Calculated properties

Within GGA-PBEsol, rhombohedral LiHgAs3O6 [No. 146] is found to have a density of 4.210 g/cm^3, an average nearest-neighbor distance ⟨d_NN⟩ of 1.827 Å, a length of lattice vector a of 9.492 Å, a length of lattice vector c of 8.013 Å and an average Li-site bond length (9 nearest neighbors) of 2.625 Å.